1. pyrite-type stannic oxide, at 2 GPa: PBE CBM effective mass 0.13 mₑ [measured: SnO2 (P42/mnm) at ambient pressure: electron mass 0.3 m_e (density-of-states)]